1. Bi4ZrHf in #97: r2SCAN+rVV10 absorption of a small sphere in water (400 to 700 nm) 9.4 μm²/μm³, absorption of a small sphere in water (700 to 1350 nm) 3.3 μm²/μm³